r²SCAN with a full core hole run on amorphous oxide with a metal composition of In:Ga:Zn = 1:1:2, O atom (neighbours Ga at 1.79 Å (which has 4 O), Zn at 2.05 Å (4 O), In at 2.15 Å (5 O), Zn at 2.39 Å (4 O)), melt-quench model no. 7, without defects, 1 eV smearing, energy calibration from the experimental ZnO peak position (remark: not checked against measurements; a learned potential made the glass) finished: oxygen K-edge photoabsorption cross section at peak 1 of 3 = 0.69 Mb, O K-edge absorption cross section at the 2nd of 3 peaks = 0.79 Mb, O K-edge XAS peak height (absolute cross section, 3rd of 3 peaks) = 0.84 Mb
r²SCAN with a full core hole run on amorphous In-Ga-Zn oxide (In:Ga:Zn = 4:1:1), O atom (of a hydroxyl; neighbours Ga at 2.05 Å (which has 6 O), In at 2.26 Å (5 O), In at 2.34 Å (6 O); H at 0.991 Å; 0.99 Å from the defect) at interstitial H (charge +1; as a hydroxyl; nearest metals Ga at 2.7 Å, In at 2.7 Å, In at 2.8 Å, In at 2.9 Å and In at 3.0 Å), 1 eV broadening, energy scale calibrated to ZnO's measured peak (remark: not checked against measurements; a learned potential made the glass; includes a lasting rearrangement of the glass) finished: oxygen K-edge photoabsorption cross section at peak 1 of 4 = 0.92 Mb, O K-edge absorption cross section at the 2nd of 4 peaks = 1.11 Mb, O K-edge XAS peak height (absolute cross section, 3rd of 4 peaks) = 0.95 Mb, O K-edge XAS peak cross-section (peak 4 of 4) = 0.83 Mb
r²SCAN with half a core hole run on amorphous ternary oxide containing indium and zinc in a mole ratio of 1 to 3, O atom (neighbours Zn at 1.89 Å (which has 4 O), In at 2.06 Å (4 O), In at 2.30 Å (6 O), Zn at 2.43 Å (5 O)), melt-quench model no. 7, without defects, 1 eV smearing, energy calibration from the experimental ZnO peak position (remark: not checked against measurements; a learned potential made the glass) finished: oxygen K-edge photoabsorption cross section at peak 1 of 4 = 1.05 Mb, O K-edge absorption cross section at the 2nd of 4 peaks = 0.87 Mb, O K-edge XAS peak height (absolute cross section, 3rd of 4 peaks) = 0.56 Mb, O K-edge XAS peak cross-section (peak 4 of 4) = 0.47 Mb
r²SCAN with half a core hole run on amorphous ternary oxide containing indium and gallium in a mole ratio of 1 to 1, O atom (neighbours In at 2.04 Å (which has 5 O), In at 2.07 Å (5 O), In at 2.10 Å (5 O); 2.58 Å from the defect) at an O vacancy (charge +2; the missing O was bonded to 3 In and 1 Ga; nearest metals In at 2.4 Å, In at 2.5 Å, Ga at 2.7 Å, In at 2.7 Å and Ga at 3.2 Å), spectrum broadened by 1 eV, photon energies calibrated using the experimental ZnO peak (remark: not checked against measurements; a learned potential made the glass; the structure isn't a minimum in HSE06) finished: oxygen K-edge photoabsorption cross section at peak 1 of 4 = 0.94 Mb, O K-edge absorption cross section at the 2nd of 4 peaks = 0.83 Mb, O K-edge XAS peak height (absolute cross section, 3rd of 4 peaks) = 0.98 Mb, O K-edge XAS peak cross-section (peak 4 of 4) = 0.51 Mb